- BaPbIn2Ge8N14 in Cm: r2SCAN meta-GGA net magnetic moment 0.00 μB per atom
- CaYCrNbO6 in Pc: r2SCAN meta-GGA volume 11.6 Å³ per atom
- strontium aluminum silicide Sr3Al10Si2 in I4/mmm, (116) face: r2SCAN meta-GGA surface energy 0.72 J/m²
- Pd-Au-Sn compound Pd5Au4Sn in Cmmm: DFT (PBEsol) density 14.98 g/cm³, energy above competing phases 12 meV/atom, states at Fermi level 0.32 per eV per atom
- potassium gallium antimonide K3GaSb2 in Ibam: r2SCAN+rVV10 bulk modulus 17 GPa
- Mg2Cr8Ir4Pd9Ag in Pm: HSE06 hybrid DFT calculated band gap 0.00 eV
- samarium magnesium silicide SmMgSi in Pnma: r2SCAN meta-GGA density 4.99 g/cm³, energy above competing phases 51 meV/atom, states at Fermi level 0.52 per eV per atom
- Sr-Mg-Pd compound SrMgPd in Pnma: r2SCAN meta-GGA formation energy -0.54 eV per atom